Q: What does rev-vdW-DF2 give for CH3C(C)CH* → CH3CC* + CH* on Al/Ru-terminated RuAl(110) (remark: not checked against measurements)?
A: The reaction energy relative to isolated adsorbed species, without coadsorbate interactions is -0.34 eV.

Q: What does rev-vdW-DF2 give for the Si3H8* → SiH3SiH2* + SiH3* step on Si-terminated tetragonal-phase WSi2(112) at a N(CH3)2 pre-coverage of 4.0 nm⁻² (1.24 nm² cell) (remark: not checked against measurements)?
A: The reaction energy relative to isolated adsorbed species, without coadsorbate interactions is -0.59 eV.

Task: estimate the RPBE//rev-vdW-DF2 result for Si3H8* → SiH3SiH2SiH2* + H* on Ni/Si-terminated NiSi(111) with 1.3 iPr-amd per nm² (1.54 nm² cell, iPr-amd: N,N'-diisopropylacetamidinate) (remark: not checked against measurements; an adsorbed state may be short-lived; only a state on top of the layer, and a chemisorbed one may have been missed; it may split as it lands).
Answer: reaction energy relative to isolated adsorbed species, without coadsorbate interactions -0.14 eV

Task: estimate the RPBE//rev-vdW-DF2 result for the reaction CH3CH* → CH3* + CH* on Al-terminated D0₂₃-ZrAl3(110) (remark: not checked against measurements).
Answer: reaction energy relative to isolated adsorbed species, without coadsorbate interactions 0.29 eV

Q: What does RPBE//r²SCAN+rVV10 give for the etch step (*O)SnF3 + H2O(g) → *OH + SnF3(OH)(g) (H2O breaking the last Sn-O back bond; once the site has reacted with 2 HF; Sn in place of the reacting Si atom; the site also has a dative bond to *OH) on α-cristobalite SiO2(101) with 4.9 single silanols per nm² (1.63 nm² cell) (remark: not checked against measurements; other bonds change too)?
A: The net energy change from isolated reactants to isolated products is 0.18 eV and the E(adsorbed products) − E(separated reactants) is -0.48 eV.

Q: What does RPBE//r²SCAN+rVV10 give for the reaction SiH2Cl* → SiH2* + Cl* (decomposition of an adsorbed fragment; the group's Cl moves to a surface Ge atom that is bonded to its site, and its Si atom bonds to a surface Ge atom that is bonded to its site) at neighbouring atoms of two dimers in one row (Ge-SiH2Cl and Ge-Cl) on otherwise adsorbate-free Ge(001)-(2×1) (2.56 nm² cell) (remark: not checked against measurements; the reference surface relaxed to a lower form)?
A: The reaction energy (ΔE_rxn) is 0.52 eV and the ΔEr to the product at the lowest-energy site found is 0.21 eV.

Q: What does r²SCAN+rVV10//rev-vdW-DF2 give for the splitting of AlH(CH3)2* into AlH(CH3)* and CH3* on the aluminum-terminated (110) face of Al3Ta already carrying 8.6 adsorbed chlorine atoms per square nanometer (1.4 nm² cell) (remark: this method puts whole depositions too far uphill; the surface itself rearranges; the layer rearranges into a lower form than its reference; an adsorbed state may be short-lived; the layer has a lower arrangement that the search missed; may include a further rebuilding of the surface)?
A: The reaction energy relative to isolated adsorbed species, without coadsorbate interactions is 0.64 eV.

Task: estimate the optB88-vdW//rev-vdW-DF2 result for *CH3OH → *CH2OH + *H on CO*-precovered Ru(0001), 5.9 CO* nm⁻² (1.02 nm² cell) (remark: not checked against measurements).
Answer: reaction energy relative to isolated adsorbed species, without coadsorbate interactions 0.13 eV